With optB88-vdW//rev-vdW-DF2, we obtain for the reaction H2* → 2 H* on Ni-terminated δ-Ni2Si(100) (axes b < a < c) precovered with 13.4 Si per nm² (slab cell with a surface area of 1.05 nm²) (remark: the same calculation in rev-vdW-DF2 missed its lab check on clean surfaces' barriers; the surface itself rearranges) an E_a of the reverse step, with the products adsorbed apart as the reference of 2.03 eV.

Calculations on the aqueous-phase oxidation of Al(OH)₂(H₂O)-NH₂ (a model cluster for AlN) with H₂O₂ at the Al-N bond (explicit solvation by 3 extra waters, 1 molar etchant, oxidation in more than one elementary step) with LC-ωPBE-D3(BJ)/SMD//B3LYP-D4 (remark: this method missed its lab check; includes the metal's uptake of water; the metal may hold too few waters) yield a ΔG of the reactant complex vs. separated reactants (25 °C) of 10.0 kJ mol⁻¹, a ΔG_TS1 vs. isolated reactants (Al–O bond making plus 2 H transfers, T = 25 °C) of 46.7 kJ mol⁻¹, a ΔG of the intermediate vs. separated reactants (bond intact, new ligand other than H2O on the metal, 25 °C) of 25.4 kJ mol⁻¹, a relative Gibbs energy of TS2 at 25 °C (forming N–O, breaking Al–N and O–O, transferring H, separated reactants = 0) of 175.5 kJ mol⁻¹ and a Gibbs energy ΔG of the post-reactive complex relative to the reactants at infinite separation (25 °C) of -91.4 kJ mol⁻¹.

Calculations on a C atom (in CO; bonded to O, and to N and Si of the surface) of reacted Mo(CO)6 (split into C5MoO5 (on N and Si) and CO (on N and Si)) on bare β-Si3N4(0001) (coverage 0.67 per nm²) with r2SCAN ΔSCF on r2SCAN+rVV10 geometries (remark: not checked against measurements; the surface is metastable, as it has a lower form; other products may be lower) yield an initial-state part of the C 1s shift (relative to C bonded to O and Mo in gaseous hexacarbonylmolybdenum) of 0.40 eV.

Calculations on the reaction Al(C2H5)Br2* → AlBr2* + C2H5* on Al-terminated D023-ZrAl3(110) with rev-vdW-DF2 (remark: the saddle is mainly another motion than the bond's breaking) yield a TS Al···C distance (bond cleavage) of 2.13 Å, a magnitude of the TS imaginary frequency with the slab atoms held fixed of 86 cm^-1, a total net Bader charge of the adsorbed species in the TS geometry of -1.18 e and a ΔE_ZPE‡ for the forward reaction of -0.02 eV.